- MgCd4O5 (I4/mmm), (110)-oriented surface, 4.6 Å thin film: r²SCAN calculated band gap E_g 0.6 eV
- MgVSiO5 (Cc), neutral Mg vacancy, 32-atom cell: GGA-PBEsol total spin magnetic moment of the cell 2 μ_B, maximum atom-resolved spin moment 0.626 μ_B